Compound; Space group; Method; Result
Ag4SnTe5; I4/m; r²SCAN+rVV10; N(E_F) 0.51 per eV per atom
YZn2Ga2; I4/mmm; r2SCAN; "shear modulus G 44.4 GPa; E-modulus 114 GPa; lateral contraction ratio ν 0.28; density 6.65 g cm⁻³; bulk modulus of elasticity 85.9 GPa; Ranganathan–Ostoja-Starzewski anisotropy index 0.25"